First-principles data

We ran CCSD(T) with measured sublimation enthalpies on the reaction Rh(C2H4)2(acac)(g) + 47/4 O2(g) → Rh(s) + 9 CO2(g) + 15/2 H2O(g) (acac: acetylacetonate) and found that its reaction enthalpy at 298 K is -52.66 eV.
We ran CCSD(T) with measured sublimation enthalpies on the reaction Ni(acac)2(g) + 16 H2O(g) → Ni(s) + 10 CO2(g) + 23 H2(g) (acac: acetylacetonate) and found that its reaction enthalpy at 298 K is 7.62 eV.
When the reaction Cu(P(CH3)3)Cp(g) + 1/2 N2H4(g) → Cu(s) + CpH(g) + P(CH3)3(g) + 1/2 NHNH(g) is calculated with ωB97M(2) with measured sublimation enthalpies (remark: the same calculation in ωB97M-V missed its lab check), the reaction enthalpy at 298 K is 0.86 eV.
When the reaction 1/2 [Cu(Me-amd)]2(g) + 7/2 [AlH(CH3)2]2(g) → CuAl2(s) + Al(Me-amd)(CH3)2(g) + 4 Al(CH3)3(g) + 7/2 H2(g) (Me-amd: N,N'-dimethylacetamidinate) is calculated with ωB97M(2) with measured sublimation enthalpies and rev-vdW-DF2's formation energy of the solid (remark: the same calculation in ωB97M-V missed its lab check), the reaction enthalpy at 298 K is 0.06 eV.
We ran ωB97M-V with measured sublimation enthalpies and rev-vdW-DF2's formation energy of the solid on the reaction 2 Ni(CH2CHCH2)Cp(g) + 17/2 [AlH(CH3)2]2(g) → Ni2Al3(s) + 2 Al(CH2CHCH2)(CH3)2(g) + 2 AlCp(g) + 10 Al(CH3)3(g) + 17/2 H2(g) (remark: this method missed its lab check) and found that its reaction enthalpy at 298 K is 1.01 eV.
We ran CCSD(T) with measured sublimation enthalpies and rev-vdW-DF2's formation energy of the solid on the reaction Mo(C6H6)2(g) + Si2H6(g) → MoSi2(s) + C6H6(g) + 3 C2H2(g) + 3 H2(g) and found that its reaction enthalpy at 298 K is 2.46 eV.
We ran ωB97M(2) with measured sublimation enthalpies on the reaction Pt(CH3)3Cp(g) + 23 O3(g) → Pt(s) + 8 CO2(g) + 23 O2(g) + 7 H2O(g) (remark: the same calculation in ωB97M-V missed its lab check) and found that its reaction enthalpy at 298 K is -94.06 eV.
We ran ωB97M-V with measured sublimation enthalpies and rev-vdW-DF2's formation energy of the solid on the reaction Sc(N(CH3)2)3(g) + SiH2Cl2(g) → ScSi(s) + 3 CH3NCH2(g) + 3/2 H2(g) + 2 HCl(g) (remark: this method missed its lab check) and found that its reaction enthalpy at 298 K is 3.67 eV.
We ran ωB97M(2) with measured sublimation enthalpies and rev-vdW-DF2's formation energy of the solid on the reaction 1/2 [Cu(Me-amd)]2(g) + 2 [AlH(CH3)2]2(g) → CuAl(s) + Al(Me-amd)(CH3)2(g) + 2 Al(CH3)3(g) + 2 H2(g) (Me-amd: N,N'-dimethylacetamidinate) (remark: the same calculation in ωB97M-V missed its lab check) and found that its reaction enthalpy at 298 K is -0.85 eV.
We ran ωB97M(2) with measured sublimation enthalpies on the reaction Ru(EtCp)(dmpd)(g) + 25 H2O(g) → Ru(s) + 11 CO2(g) + 3 CO(g) + 35 H2(g) (dmpd: 2,4-dimethylpentadienyl) (remark: the same calculation in ωB97M-V missed its lab check) and found that its reaction enthalpy at 298 K is 13.32 eV.
We ran ωB97M(2) with measured sublimation enthalpies and rev-vdW-DF2's formation energy of the solid on 5 Ti(C6H6)2(g) + 6 Si2Cl6(g) → Ti5Si3(s) + 10 C6H6(g) + 9 SiCl4(g) (remark: the same calculation in ωB97M-V missed its lab check) and found that its reaction enthalpy at 298 K is -7.67 eV.
We ran ωB97M-V with measured sublimation enthalpies and rev-vdW-DF2's formation energy of the solid on TiSi(s) formation via TiCl4(g) + 3 SiH3CH3(g) → TiSi(s) + 2 SiCl2(g) + 3 H2(g) + 3 CH4(g) (remark: this method missed its lab check) and found that its reaction enthalpy at 298 K is 1.12 eV.
When the reaction 6 AlH3(N(CH3)3)(g) + WCl6(g) → W(s) + 6 AlCl(g) + 6 N(CH3)3(g) + 9 H2(g) is calculated with ωB97M(2) with measured sublimation enthalpies (remark: the same calculation in ωB97M-V missed its lab check), the reaction enthalpy at 298 K is 3.48 eV.
We ran CCSD(T) with measured sublimation enthalpies and rev-vdW-DF2's formation energy of the solid on the reaction Ti(N(CH3)2)4(g) + 2 SiH4(g) → TiSi2(s) + 4 HCN(g) + 6 H2(g) + 4 CH4(g) and found that its reaction enthalpy at 298 K is 2.70 eV.
We ran CCSD(T) with measured sublimation enthalpies on the reaction Ir(hfac)(CO)2(g) + 1/2 Si2H6(g) → Ir(s) + SiH3OC(CF3)(CHC(CF3)(O))(g) + 2 CO(g) (hfac: hexafluoroacetylacetonate) and found that its reaction enthalpy at 298 K is 0.32 eV.
When the reaction 7/6 [Al(N(CH3)2)3]2(g) + TiI4(g) → TiAl(s) + 4/3 AlI3(g) + 7/2 HN(CH3)2(g) + 7/2 CH3NCH2(g) is calculated with ωB97M(2) with measured sublimation enthalpies and rev-vdW-DF2's formation energy of the solid (remark: the same calculation in ωB97M-V missed its lab check), the reaction enthalpy at 298 K is 7.97 eV.
We ran ωB97M(2) with measured sublimation enthalpies and rev-vdW-DF2's formation energy of the solid on the reaction 5 MoO2Br2(g) + 8 SiHCl3(g) + 18 H2(g) → Mo5Si3(s) + 5 SiBr2(g) + 24 HCl(g) + 10 H2O(g) (remark: the same calculation in ωB97M-V missed its lab check) and found that its reaction enthalpy at 298 K is 15.22 eV.
We ran ωB97M(2) with measured sublimation enthalpies and rev-vdW-DF2's formation energy of the solid on the reaction Ni(iPr-amd)2(g) + 3/4 [AlH(CH3)2]2(g) → NiAl(s) + 1/2 Al(CH3)3(g) + 2 CH3CH(CH3)NC(CH3)NC(CH3)CH3(g) + H2(g) + 3/2 CH4(g) (iPr-amd: N,N'-diisopropylacetamidinate) (remark: the same calculation in ωB97M-V missed its lab check) and found that its reaction enthalpy at 298 K is -0.79 eV.
We ran ωB97M-V with measured sublimation enthalpies on the reaction MoH2Cp2(g) + 13 O2(g) → Mo(s) + 10 CO2(g) + 6 H2O(g) (remark: this method missed its lab check) and found that its reaction enthalpy at 298 K is -57.66 eV.
We ran CCSD(T) with measured sublimation enthalpies and rev-vdW-DF2's formation energy of the solid on the reaction Ti(N(CH3)2)3Cp(g) + 13 AlH(CH3)2(g) → Al3Ti(s) + Al(CH3)2Cp(g) + 9 Al(CH3)3(g) + 3 HCN(g) + 19/2 H2(g) and found that its reaction enthalpy at 298 K is -0.97 eV.
When the reaction Ni(iPr-dad)2(g) + 1/2 Si2Cl6(g) + 7/2 H2(g) → NiSi(s) + 4 CH3CCH(g) + 2 C2H4(g) + 3 HCl(g) + 4 NH3(g) (iPr-dad: 1,4-diisopropyl-1,4-diazabutadiene) is calculated with ωB97M(2) with measured sublimation enthalpies and rev-vdW-DF2's formation energy of the solid (remark: the same calculation in ωB97M-V missed its lab check), the reaction enthalpy at 298 K is 8.20 eV.
When the reaction 5 Ni(CH2CHCH2)Cp(g) + 8 AlCl3(g) + 29/2 H2(g) → Ni5Al3(s) + 5 AlCp(g) + 5 C2H2(g) + 5 CH4(g) + 24 HCl(g) is calculated with ωB97M-V with measured sublimation enthalpies and rev-vdW-DF2's formation energy of the solid (remark: this method missed its lab check), the reaction enthalpy at 298 K is 23.02 eV.
When the reaction 8/3 Ti(CH3)Cl3(g) + 8/3 [Al(CH3)2Cl]2(g) → TiAl2(s) + 5/3 TiCl4(g) + 10/3 Al(CH3)Cl2(g) + 10 CH3(g) is calculated with ωB97M-V with measured sublimation enthalpies and rev-vdW-DF2's formation energy of the solid (remark: this method missed its lab check), the reaction enthalpy at 298 K is 19.88 eV.
We ran ωB97M(2) with measured sublimation enthalpies on the reaction CoCp(CO)2(g) + 9/2 chd(g) → Co(s) + 9/2 C6H6(g) + 5/2 C2H4(g) + 2 CO(g) + 2 H2(g) (chd: 1,3-cyclohexadiene) (remark: the same calculation in ωB97M-V missed its lab check) and found that its reaction enthalpy at 298 K is 1.80 eV.
We ran ωB97M(2) with measured sublimation enthalpies and rev-vdW-DF2's formation energy of the solid on the reaction Co(iPr-amd)2(g) + 2/3 Si3H8(g) → CoSi2(s) + 2 CH3CH(CH3)NCCH2(g) + 2 CH3CN(g) + C2H4(g) + 17/3 H2(g) (iPr-amd: N,N'-diisopropylacetamidinate) (remark: the same calculation in ωB97M-V missed its lab check) and found that its reaction enthalpy at 298 K is 4.17 eV.
We ran CCSD(T) with measured sublimation enthalpies and rev-vdW-DF2's formation energy of the solid on the reaction Ni(tmeda)Cl2(g) + 3 SiH4(g) → NiSi2(s) + tmeda(g) + SiCl2(g) + 6 H2(g) (tmeda: tetramethylethylenediamine) and found that its reaction enthalpy at 298 K is -0.17 eV.